Computed values

At the DD-PBE0 on HSE06 geometries level, a Li–Y defect pair (Li_i–Y_Hf) in m-HfO2 (charge -1, spin 1/2, about C1 symmetry, nucleus: Y with 7 O at 2.16 to 2.33 Å, part of the defect, 3.51 Å from the atom with the most spin) (remark: this charge is never the stable one) shows a ∫(ρ↑ − ρ↓) dV over the atom's Voronoi cell of 0.000 electrons.
At the DD-PBE0 on HSE06 geometries level, a Bi-vacancy complex (V_Si–Bi_Si) in Si (charge +1, spin 1, about Cs symmetry, nucleus: Bi with 3 Si at 2.74 to 2.77 Å, part of the defect, 3.31 Å from the atom with the most spin) (remark: the ground state is unsure) shows a ∫(ρ↑ − ρ↓) dV over the atom's Voronoi cell of 0.052 electrons.
According to DD-PBE0 on HSE06 geometries, Cr replacing Si in 3C-SiC (3C polytype, charge 0, spin 1, about Td symmetry, nucleus: Si with 4 C at 1.89 Å, 5.34 Å from the atom with the most spin, mean of 12 alike) has a ∫(ρ↑ − ρ↓) dV over the atom's Voronoi cell of 0.000 electrons.
According to PBEsol on HSE06 geometries, a H–Sc defect pair (H_i–Sc_Zr) in baddeleyite (ZrO2) (charge +1, spin 1/2, about C1 symmetry, nucleus: Sc with 7 O at 2.11 to 2.27 Å and 1 H at 2.28 Å, part of the defect, 2.27 Å from the atom with the most spin) (remark: a lower, rearranged state exists) has a ∫(ρ↑ − ρ↓) dV over the atom's Voronoi cell of -0.008 electrons.